Computed values

1. carbon (C) [Fd$\bar{3}$m], pair made of an O substitutional and an O substitutional (O$_{\mathrm{C}}$–O$_{\mathrm{C}}$), charge state +1, Cs symmetry: RPBE at r2SCAN's lattice ⟨d(O–C)⟩ over 2 neighbours for the defect's O with the shorter nearest C separation (96-site supercell, one k-point) 1.418 Å, mean distance from O to 3 C neighbours for the defect's O with the longer distance to its nearest C, 96-site cell, one k-point 1.526 Å